Simulation summary

Formula, Symmetry, System, measured, Functional, Remark, Result
4Hc-TaSe2, -, (0001) plane strained biaxially by +1%, "unstrained TaSe2 (2H, P63/mmc): band gap 0 eV (a metal, no gap)", sX-LDA, -, computed VBM–CBM gap 0.0 eV
MnFe6Ge6, P6/mmm, -, -, SOGGA, -, D(E) averaged from about 0.4 eV below to about 0.4 eV above EF 0.770 states/eV per atom; spin polarisation near the Fermi level -39.77 %; maximum local spin moment 3.674 Bohr magnetons
Hg6S5Se, P31m, -, -, B3PW91, "doubtful: the run may have ended in a false, metastable or unconverged electronic or spin state", computed VBM–CBM gap 0.3 eV
AlLiRb2H6, Fm-3m, -, -, LDA, -, conduction-band effective mass 0.46 mₑ
FeWTa2, P4/mmm, ferromagnetic (001) planes stacked antiferromagnetically, -, PBEsol, -, cell length a 3.142 Å; c-axis length 6.196 Å; D_calc 16.34 g/cm³; nearest-neighbor distance averaged over all atoms 2.693 Å
Ga4NP2As, Pm, -, -, PET-OMAD-S (machine-learned potential), -, Debye temperature ΘD from the average sound velocity 393.9 K
Al2In, P-3m1, -, -, PBEsol, without LO-TO splitting, ω_max(Γ) 255 cm-1
Al2Ni4TiSc, P-6m2, -, -, PBEsol, -, B0 147 GPa